Task: estimate the r2SCAN+rVV10 result for SnGe₄S₂Se₃ in R3m (+2% (101̄0) biaxial strain).
Answer: E_strain 3.203 meV/atom and half-trace of the in-plane stress tensor (compression negative) 1.130 GPa

Q: What does r2SCAN+D3(BJ) give for SiPCl in P1 (+0.8% uniaxial strain along [001])?
A: The longest Si bond length in the first coordination shell is 2.144 angstrom and the average lateral strain is -0.114 %.